Computed values

At the HSE06 level, a (11-20) thin film of ordered Cs$_{0.8}$K$_{0.2}$H (thickness ≈ 9 Å, indices referred to the ordered cell, Tl substituted for the outermost Cs) shows an electron affinity (EA) of 1.84 eV.
According to WC, a sheet of Ge4SSe2Te has an electron affinity (EA) of 3.46 eV.
According to PBEsol+D3(BJ), the (010) surface of K2HSBr (P21/m) (14.4 Å film) has an electron affinity (EA) of 1.86 eV.
According to rev-vdW-DF2, a 2D sheet of manganese bromide MnBr$_{2}$ (P6$_{3}$mc) (3 ML) has an electron affinity (EA) of 4.77 eV.
At the rev-vdW-DF2 level, a sheet of ZrSnTe4 (Cmc21) (2 layers) shows an electron affinity (EA) of 4.38 eV.
According to HSE06, the (11-20) surface plane of potassium thallium chloride KTlCl$_{2}$ (R3m) (film thickness 8.7 Å) has an electron affinity (EA) of 1.41 eV.
At the optPBE-vdW level, the (1 0 0) surface plane of cesium copper sulfide CsCuS (Cmcm) (film thickness 7.9 Å) shows an electron affinity (EA) of 2.98 eV.
At the r2SCAN level, the ordered Cd$_{0.4}$Zn$_{0.6}$S$_{0.8}$Se$_{0.2}$ (0 1 0) surface (Imm2) (film thickness 7.9 Å) shows an electron affinity (EA) of 3.84 eV.